Calculated properties

With r2SCAN, we obtain for C on Si's site at the 90° Shockley partial in Si (Fd-3m) (Burgers vector 1/6⟨112⟩, line along ⟨110⟩, glide plane (111), core structure: glide set, with the double-period reconstruction, one defect per 15.4 Å of line) a shortest interatomic distance from C in the bulk crystal (charge state 0) of 2.01 Å, a net charge on the carbon atom from Löwdin population analysis, for the bulk defect with total charge 0 of -0.77 e and a relaxation volume in the bulk, charge state 0 of -25.1 Å³.